DFT (LDA) predicts that the polar Pca2₁ phase of HfO₂ with 9.38 cat.% Cd and compensating vacancies on 4.69% of O sites (cell and ions relaxed to zero stress, single Hf₂₉Cd₃O₆₁ SQS cell, single-domain state, 1 along the long axis, 3 along P measured from the fluorite phase) (remark: not checked against measurements) has an elastic modulus C44 of 77 GPa, an elastic modulus C55 of 69 GPa and an elastic modulus C66 of 101 GPa.
DFT-PBEsol predicts that Ti-doped polar orthorhombic HfO₂ (Pca2₁) with Ti on 6.25% of cation sites (one Hf₃₀Ti₂O₆₄ quasi-random supercell as a single-domain (111) film, equibiaxial strain of -3%, Voigt axes set with 1 on the long axis and 3 on the polarization vector counted from the fluorite structure) (remark: not checked against measurements) has an elastic modulus C44 of 92 GPa, an elastic modulus C55 of 102 GPa and an elastic modulus C66 of 144 GPa.
DFT-PBEsol gives Ce-doped polar orthorhombic ZrO₂ (Pca2₁) with Ce on 6.25% of cation sites (cell and ions relaxed to zero stress, single Zr₃₀Ce₂O₆₄ SQS cell, single-domain state, 1 along the long axis, 3 along P measured from the fluorite phase) (remark: not checked against measurements) an elastic modulus C44 of 79 GPa, an elastic modulus C55 of 79 GPa and an elastic modulus C66 of 114 GPa.
r2SCAN+rVV10 gives polar orthorhombic (Pca21) Hf0.5Zr0.5O2 ((011) film at -1% biaxial strain, one quasi-random Hf16Zr16O64 cell, single domain, axis 1 the long one and 3 along the polarization as counted from fluorite) (remark: not checked against measurements) an elastic modulus C44 of 94 GPa, an elastic modulus C55 of 101 GPa and an elastic modulus C66 of 141 GPa.
hybrid DFT (HSE06) predicts that cation–anion codoped Pca2₁ HfO₂ (Al on 3.12% of cation sites, F on 1.56% of anion sites) (cell and ions relaxed to zero stress, single Hf₃₁AlO₆₃F SQS cell, single-domain state, 1 along the long axis, 3 along P measured from the fluorite phase) (remark: not checked against measurements) has an elastic modulus C44 of 95 GPa, an elastic modulus C55 of 83 GPa and an elastic modulus C66 of 126 GPa.
DFT (LDA) gives the polar Pca2₁ phase of HfO₂ with 18.8 cat.% In and compensating vacancies on 4.69% of O sites (cell and ions relaxed to zero stress, single Hf₂₆In₆O₆₁ SQS cell, single-domain state, 1 along the long axis, 3 along P measured from the fluorite phase) (remark: not checked against measurements; the polar phase is strongly distorted) an elastic modulus C44 of 59 GPa, an elastic modulus C55 of 54 GPa and an elastic modulus C66 of 91 GPa.
hybrid DFT (HSE06) gives gadolinium- and germanium-doped Pca2_1 HfO₂ with the two dopants on 12.5% and 6.25% of the cation sites respectively and 3.12% of the O sites vacant for charge compensation (cell and ions relaxed to zero stress, single Hf₂₆Gd₄Ge₂O₆₂ SQS cell, single-domain state, 1 along the long axis, 3 along P measured from the fluorite phase) (remark: not checked against measurements) an elastic modulus C44 of 68 GPa, an elastic modulus C55 of 60 GPa and an elastic modulus C66 of 88 GPa.
DFT (r2SCAN) gives the polar Pca2₁ phase of HfO₂ with 6.25 cat.% Y and compensating vacancies on 1.56% of O sites (one Hf₃₀Y₂O₆₃ quasi-random supercell as a single-domain (111) film, equibiaxial strain of -3%, Voigt axes set with 1 on the long axis and 3 on the polarization vector counted from the fluorite structure) (remark: not checked against measurements) an elastic modulus C44 of 90 GPa, an elastic modulus C55 of 87 GPa and an elastic modulus C66 of 129 GPa.
DFT (r2SCAN) predicts that FE o-phase HfO₂ (Pca2_1) containing substitutional Y (12.5% of cations, filling adjacent bc cation planes in turn) and compensating O vacancies (3.12% of O sites) (σ = 0, Hf₂₈Y₄O₆₂ simulation cell, monodomain, direction 1 = longest axis, direction 3 = +P defined from the fluorite structure) (remark: not checked against measurements) has an elastic modulus C44 of 76 GPa, an elastic modulus C55 of 71 GPa and an elastic modulus C66 of 100 GPa.
r2SCAN+rVV10 gives the polar Pca2₁ phase of ZrO₂ with 6.25 cat.% In and compensating vacancies on 1.56% of O sites (one Zr₃₀In₂O₆₃ quasi-random supercell as a single-domain (001) film, equibiaxial strain of 0%, Voigt axes set with 1 on the long axis and 3 on the polarization vector counted from the fluorite structure) (remark: not checked against measurements) an elastic modulus C44 of 82 GPa, an elastic modulus C55 of 79 GPa and an elastic modulus C66 of 112 GPa.
DFT-PBEsol gives cation–anion codoped Pca2₁ ZrO₂ (V on 12.5% of cation sites, N on 6.25% of anion sites) (cell and ions relaxed to zero stress, single Zr₂₈V₄O₆₀N₄ SQS cell, single-domain state, 1 along the long axis, 3 along P measured from the fluorite phase) (remark: not checked against measurements; a more distorted form of the stress-free polar phase is lower) an elastic modulus C44 of 66 GPa, an elastic modulus C55 of 39 GPa and an elastic modulus C66 of 78 GPa.
DFT (r2SCAN) gives the polar Pca2₁ phase of ZrO₂ with 12.5 cat.% Y and compensating vacancies on 3.12% of O sites (one Zr₂₈Y₄O₆₂ quasi-random supercell as a single-domain (001) film, equibiaxial strain of +2%, Voigt axes set with 1 on the long axis and 3 on the polarization vector counted from the fluorite structure) (remark: not checked against measurements; a more distorted form of the stress-free polar phase is lower) an elastic modulus C44 of 68 GPa, an elastic modulus C55 of 48 GPa and an elastic modulus C66 of 79 GPa.